Computed values

LAK on r2SCAN geometries gives an O atom (bonded to 2 In and 2 Zn; 3.15 Å from the defect) at interstitial H (charge -1; as H on metal; nearest metals Zn at 1.6 Å, Zn at 1.9 Å, Zn at 2.6 Å, Ga at 2.8 Å and Zn at 3.2 Å) in amorphous In-Ga-Zn-O (In:Ga:Zn = 1:1:2) (remark: such values missed their lab check; a learned potential made the glass; usually not the lowest form at this charge) a ¹⁷O quadrupole coupling constant (C_Q) of -1.62 MHz.

LAK on r2SCAN geometries predicts that an O atom (neighbours Zn at 1.80 Å (which has 3 O), Zn at 1.84 Å (3 O), In at 2.13 Å (6 O); 3.55 Å from the defect) at an O vacancy holding one H (charge +1; as H on metal; the missing O was bonded to 2 In and 1 Zn; nearest metals In at 1.7 Å, In at 2.4 Å, Ga at 3.1 Å, Zn at 3.3 Å and In at 3.6 Å) in underdense amorphous InGaZnO₄ of density 4.75 g/cm³ (remark: such values missed their lab check; a learned potential made the glass) has a ¹⁷O quadrupole coupling constant (C_Q) of 3.61 MHz and an EFG tensor asymmetry of 0.60.

r2SCAN gives an O atom (bonded to 4 Zn at 1.92 to 2.11 Å) in amorphous Ga-Zn oxide (Ga:Zn = 1:5) (defect-free, quenched sample 1) (remark: such values missed their lab check; a learned potential made the glass) a ¹⁷O quadrupole coupling constant (C_Q) of 2.99 MHz and an EFG tensor asymmetry of 0.51.

r2SCAN with semicore states gives an O atom (bonded to 2 Ga and 1 Zn at 1.86 to 1.98 Å) (the higher in coupling of 2 such) in amorphous In-Ga-Zn oxide (In:Ga:Zn = 1:3:2) (defect-free, quenched sample 4) (remark: such values missed their lab check; a learned potential made the glass) a ¹⁷O quadrupole coupling constant (C_Q) of 6.32 MHz.

LAK on r2SCAN geometries gives an O atom (bonded to 3 Ga; 2.70 Å from the defect) at interstitial H (charge -1; as H on metal; nearest metals Ga at 1.6 Å, Ga at 1.9 Å, Ga at 2.8 Å, Ga at 2.9 Å and Ga at 2.9 Å) in amorphous Ga2O3 (remark: such values missed their lab check; a learned potential made the glass; usually not the lowest form at this charge) a ¹⁷O quadrupole coupling constant (C_Q) of 3.76 MHz.

LAK on r2SCAN geometries gives an O atom (bonded to 3 In; 3.60 Å from the defect) at interstitial H (charge -1; as a hydroxyl; nearest metals In at 2.6 Å, In at 2.8 Å, In at 2.9 Å, Ga at 3.0 Å and In at 3.1 Å) in amorphous In-Ga-Zn oxide (In:Ga:Zn = 2:2:1) (remark: such values missed their lab check; a learned potential made the glass; the structure isn't a minimum in HSE06; metals trap two of the electrons, and in HSE06 such forms are almost never as stable as charge +1; includes a lasting rearrangement of the glass) a ¹⁷O quadrupole coupling constant (C_Q) of 4.56 MHz.

HSE06 on r2SCAN geometries predicts that an O atom (bonded to 1 In and 2 Ga; to 2 In and 2 Ga without the defect; 2.57 Å from the defect) at an O vacancy holding one H (charge +1; as H on metal; the missing O was bonded to 1 In and 2 Ga; nearest metals Ga at 1.7 Å, In at 2.2 Å, Ga at 2.4 Å, Ga at 2.7 Å and Ga at 3.5 Å) in amorphous In-Ga oxide (In:Ga = 3:1) (remark: such values missed their lab check; a learned potential made the glass) has a ¹⁷O quadrupole coupling constant (C_Q) of 5.51 MHz.

r2SCAN gives an O atom (bonded to 1 In, 1 Ga and 1 Zn; 3.90 Å from the defect) at an O vacancy (charge 0; the missing O was bonded to 2 In and 2 Zn; nearest metals Zn at 1.6 Å, Zn at 1.9 Å, In at 2.1 Å, In at 2.5 Å and Ga at 3.4 Å) in amorphous In-Ga-Zn-O (In:Ga:Zn = 2:1:1) (remark: such values missed their lab check; a learned potential made the glass; the sign means little, as η is near 1) a ¹⁷O quadrupole coupling constant (C_Q) of 4.26 MHz and an EFG tensor asymmetry of 0.90.

r2SCAN with semicore states predicts that an O atom (bonded to 1 In, 1 Ga and 2 Zn at 1.88 to 2.18 Å) in amorphous In-Ga-Zn-O (In:Ga:Zn = 4:2:3) (defect-free, melt-quenched sample 5) (remark: such values missed their lab check; a learned potential made the glass) has a ¹⁷O quadrupole coupling constant (C_Q) of -2.83 MHz.

HSE06 on r2SCAN geometries predicts that an O atom (bonded to 4 In; 3.04 Å from the defect) at an O vacancy holding one H (charge -1; as H on metal; the missing O was bonded to 3 In; nearest metals In at 2.1 Å, In at 2.1 Å, In at 3.1 Å, In at 3.6 Å and Ga at 3.7 Å) in amorphous In-Ga-Zn oxide (In:Ga:Zn = 10:1:1) (remark: such values missed their lab check; a learned potential made the glass; it may ionize in a larger cell; metals trap two of the electrons, and in HSE06 such forms are almost never as stable as charge +1; includes a lasting rearrangement of the glass) has a ¹⁷O quadrupole coupling constant (C_Q) of 1.69 MHz.

HSE06 on r2SCAN geometries predicts that an O atom (bonded to 3 Ga; 3.63 Å from the defect) at interstitial H (charge -1; as H on metal; nearest metals Ga at 1.6 Å, Ga at 1.7 Å, Ga at 2.9 Å, Ga at 3.1 Å and Ga at 3.2 Å) in amorphous In-Ga-Zn-O (In:Ga:Zn = 1:4:1) (remark: such values missed their lab check; a learned potential made the glass; usually not the lowest form at this charge) has a ¹⁷O quadrupole coupling constant (C_Q) of 5.36 MHz.

r2SCAN predicts that an O atom (bonded to 3 In and 1 Zn; 3.38 Å from the defect) at interstitial H (charge -1; as a hydroxyl; nearest metals Zn at 2.2 Å, In at 2.4 Å, In at 2.6 Å, In at 2.7 Å and Ga at 3.0 Å) in amorphous In-Ga-Zn-O (In:Ga:Zn = 3:1:2) (remark: such values missed their lab check; a learned potential made the glass; metals trap two of the electrons, and in HSE06 such forms are almost never as stable as charge +1) has a ¹⁷O quadrupole coupling constant (C_Q) of -2.06 MHz and an EFG tensor asymmetry of 0.40.

r2SCAN gives an O atom (bonded to 1 Ga and 3 Zn; 3.60 Å from the defect) at interstitial H (charge -1; as a hydroxyl; nearest metals Zn at 2.3 Å, In at 2.6 Å, Ga at 2.7 Å, In at 2.8 Å and Ga at 2.8 Å) in amorphous In-Ga-Zn-O (In:Ga:Zn = 1:1:4) (remark: such values missed their lab check; a learned potential made the glass; it may ionize in a larger cell; metals trap two of the electrons, and in HSE06 such forms are almost never as stable as charge +1) a ¹⁷O quadrupole coupling constant (C_Q) of 2.73 MHz and an EFG tensor asymmetry of 0.71.

HSE06 on r2SCAN geometries predicts that an O atom (bonded to 3 In; 3.87 Å from the defect) at interstitial H (charge +1; as a hydroxyl; nearest metals In at 2.6 Å, In at 2.7 Å, In at 2.7 Å, In at 2.8 Å and In at 3.0 Å) in amorphous indium zinc oxide with an atomic In:Zn ratio of 5:1 (remark: such values missed their lab check; a learned potential made the glass) has a ¹⁷O quadrupole coupling constant (C_Q) of 3.66 MHz.

r2SCAN gives an O atom (of a hydroxyl; neighbours Zn at 1.94 Å (which has 4 O), Zn at 2.22 Å (5 O), In at 2.26 Å (6 O); H at 0.991 Å; 0.99 Å from the defect) at interstitial H (charge +1; as a hydroxyl; nearest metals Zn at 2.2 Å, Zn at 2.3 Å, Zn at 2.4 Å, In at 2.8 Å and In at 2.9 Å) in amorphous In-Ga-Zn-O (In:Ga:Zn = 5:1:6) (remark: such values missed their lab check; a learned potential made the glass; the sign means little, as η is near 1) a ¹⁷O quadrupole coupling constant (C_Q) of 4.42 MHz and an EFG tensor asymmetry of 0.94.

r2SCAN with semicore states gives an O atom (bonded to 1 In, 1 Ga and 1 Zn at 1.86 to 2.14 Å) in amorphous In-Ga-Zn-O (In:Ga:Zn = 3:1:1) (defect-free, melt-quenched sample 1) (remark: such values missed their lab check; a learned potential made the glass) a ¹⁷O quadrupole coupling constant (C_Q) of 3.30 MHz.

LAK on r2SCAN geometries gives an O atom (bonded to 1 In, 1 Ga and 1 Zn; 2.58 Å from the defect) at an O vacancy (charge 0; the missing O was bonded to 2 Ga and 1 Zn; nearest metals Ga at 1.3 Å, Ga at 1.3 Å, Zn at 3.0 Å, Zn at 3.0 Å and Zn at 3.5 Å) in amorphous In-Ga-Zn-O (In:Ga:Zn = 1:3:6) (remark: such values missed their lab check; a learned potential made the glass; includes a lasting rearrangement of the glass) a ¹⁷O quadrupole coupling constant (C_Q) of 4.20 MHz.

HSE06 on r2SCAN geometries gives an O atom (bonded to 1 In and 3 Zn at 1.93 to 2.16 Å) in amorphous In-Ga-Zn-O (In:Ga:Zn = 5:1:3) (defect-free, melt-quenched sample 4) (remark: such values missed their lab check; a learned potential made the glass) a ¹⁷O quadrupole coupling constant (C_Q) of -2.38 MHz.

HSE06 on r2SCAN geometries gives an O atom (neighbours Ga at 1.90 Å (which has 5 O), In at 2.20 Å (5 O), In at 2.23 Å (6 O), In at 2.34 Å (5 O); 3.64 Å from the defect) at an O vacancy holding one H (charge -1; as H on metal; the missing O was bonded to 1 In and 2 Ga; nearest metals Ga at 1.9 Å, Ga at 2.0 Å, In at 2.2 Å, In at 3.1 Å and Ga at 3.2 Å) in amorphous indium gallium oxide with an atomic In:Ga ratio of 1:1 (remark: such values missed their lab check; a learned potential made the glass; it may ionize in a larger cell; metals trap two of the electrons, and in HSE06 such forms are almost never as stable as charge +1; the sign means little, as η is near 1) a ¹⁷O quadrupole coupling constant (C_Q) of 1.67 MHz and an EFG tensor asymmetry of 0.92.

LAK on r2SCAN geometries gives an O atom (bonded to 3 Ga; 3.00 Å from the defect) at interstitial H (charge -1; as a hydroxyl; nearest metals Ga at 2.6 Å, Ga at 2.6 Å, Ga at 2.7 Å, Ga at 2.8 Å and Ga at 2.8 Å) in amorphous indium gallium oxide with an atomic In:Ga ratio of 1:5 (remark: such values missed their lab check; a learned potential made the glass; metals trap two of the electrons, and in HSE06 such forms are almost never as stable as charge +1; includes a lasting rearrangement of the glass) a ¹⁷O quadrupole coupling constant (C_Q) of 5.22 MHz.

LAK on r2SCAN geometries predicts that an O atom (bonded to 2 In and 2 Zn at 1.94 to 2.34 Å) in amorphous indium zinc oxide with an atomic In:Zn ratio of 1:1 (defect-free, melt-quenched sample 3) (remark: such values missed their lab check; a learned potential made the glass) has a ¹⁷O quadrupole coupling constant (C_Q) of -1.61 MHz.

HSE06 on r2SCAN geometries predicts that an O atom (bonded to 3 In; 3.70 Å from the defect) at an O vacancy (charge 0; the missing O was bonded to 3 In; nearest metals In at 1.9 Å, In at 2.4 Å, In at 3.1 Å, In at 3.7 Å and In at 3.8 Å) in amorphous In2O3 (remark: such values missed their lab check; a learned potential made the glass; the structure isn't a minimum in HSE06; it may ionize in a larger cell; includes a lasting rearrangement of the glass) has a ¹⁷O quadrupole coupling constant (C_Q) of -4.89 MHz.

r2SCAN predicts that an O atom (bonded to 2 In and 2 Zn; 3.40 Å from the defect) at an O vacancy (charge 0; the missing O was bonded to 3 In and 1 Ga; nearest metals Ga at 1.5 Å, In at 1.8 Å, In at 2.3 Å, In at 2.8 Å and In at 3.8 Å) in amorphous In-Ga-Zn-O (In:Ga:Zn = 4:1:1) (remark: such values missed their lab check; a learned potential made the glass) has a ¹⁷O quadrupole coupling constant (C_Q) of 2.51 MHz and an EFG tensor asymmetry of 0.04.

HSE06 on r2SCAN geometries gives an O atom (bonded to 3 In and 1 Zn; 2.57 Å from the defect) at interstitial H (charge +1; as a hydroxyl; nearest metals Zn at 2.5 Å, Zn at 2.5 Å, In at 2.7 Å, In at 2.9 Å and Zn at 3.1 Å) in amorphous indium zinc oxide with an atomic In:Zn ratio of 1:2 (remark: such values missed their lab check; a learned potential made the glass; includes a lasting rearrangement of the glass) a ¹⁷O quadrupole coupling constant (C_Q) of 0.95 MHz.